First-principles data

Within r2SCAN+rVV10, As3 Cs1 Ru4 (001) (space group P4/mmm, #123) is found to have an E_vac − E_F of 1.37 eV.
Within r2SCAN+rVV10, P2 Y1 (10-2) (space group P2_1/c, #14) is found to have an E_vac − E_F of 4.43 eV.
Pb3 Th1 (111) (space group Pm-3m, #221) was studied in DFT-PBE, where its E_vac − E_F equals 3.73 eV.
Within DFT-PBE, Ba7 Cu4 S4 (0001) (space group P-3m1, #164) is found to have an E_vac − E_F of 2.28 eV.
The (110) surface of Pt2BeAl (space group Fm-3m) was studied in DFT-r2SCAN, where its E_vac − E_F equals 5.06 eV.
CrB-type ThRu (010) was studied in DFT-PBE, where its E_vac − E_F equals 3.13 eV.
Within r2SCAN+rVV10, Ag1 La1 Si1 (110) (space group I4_1md, #109) is found to have an E_vac − E_F of 3.58 eV.
C1 Hf4 S1 (001) (space group Pnma, #62) was studied in DFT-r2SCAN, where its E_vac − E_F equals 3.86 eV.